Simulation summary

Crystal, Space group, System, Functional, Remark, Result
beta-Ga2O3, C2/m, "Nb on Ga's site, charge +2, on the Ga site with 6 O at 1.94 to 2.07 Å", DFT (r2SCAN), "such values missed their lab check, which had only other elements", "initial-state Ga 2p binding-energy shift from the perfect crystal (one atom 3.1 Å from the defect's centre) 0.99 eV; initial-state Ga 2p binding-energy shift from the perfect crystal (mean over 2 atoms 3.2 Å from the defect's centre, the lower in value of 2 sorts there) 0.81 eV; initial-state Ga 2p binding-energy shift from the perfect crystal (one atom 3.2 Å from the defect's centre, the higher in value of 2 sorts there) 0.99 eV; initial-state Ga 2p binding-energy shift from the perfect crystal (one atom 3.4 Å from the defect's centre, the 3rd highest in value of 3 sorts there) 0.70 eV; initial-state Ga 2p binding-energy shift from the perfect crystal (one atom 3.4 Å from the defect's centre, the 2nd highest in value of 3 sorts there) 0.88 eV; initial-state Ga 2p binding-energy shift from the perfect crystal (mean over 2 atoms 3.4 Å from the defect's centre, the highest in value of 3 sorts there) 0.97 eV"
GaN, -, "P_N-P_N, charge 0", DFT (r2SCAN), "such values missed their lab check, which had only other elements", initial-state Ga 2p binding-energy shift from the perfect crystal (one atom 1.5 Å from the defect's centre) 0.16 eV; initial-state Ga 2p binding-energy shift from the perfect crystal (mean over 4 atoms 2.7 Å from the defect's centre) 0.11 eV; initial-state Ga 2p binding-energy shift from the perfect crystal (mean over 2 atoms 3.6 Å from the defect's centre) 0.11 eV; initial-state Ga 2p binding-energy shift from the perfect crystal (mean over 2 atoms 3.7 Å from the defect's centre) 0.08 eV
GaAs, -, "O_As-Si_Ga, charge +2", DFT (r2SCAN), "such values missed their lab check, which had only other elements; one k-point can split like atoms by about 0.3 eV", initial-state Ga 2p binding-energy shift from the perfect crystal (one atom 2.6 Å from the defect's centre) 0.95 eV; initial-state Ga 2p binding-energy shift from the perfect crystal (mean over 2 atoms 3.8 Å from the defect's centre) 1.07 eV; initial-state Ga 2p binding-energy shift from the perfect crystal (mean over 2 atoms 3.9 Å from the defect's centre) 0.32 eV; initial-state Ga 2p binding-energy shift from the perfect crystal (mean over 2 atoms 4.1 Å from the defect's centre) 0.49 eV
CuAu-I ordered InGaAs2, P-4m2, "vacancy of Ga next to interstitial H, In and Ga in alternate (001) planes (the real alloy is mostly random), charge -2", DFT (r2SCAN), "such values missed their lab check, which had only other elements; one k-point can split like atoms by about 0.3 eV", initial-state Ga 2p binding-energy shift from the perfect crystal (one atom 4.7 Å from the defect's centre) -0.61 eV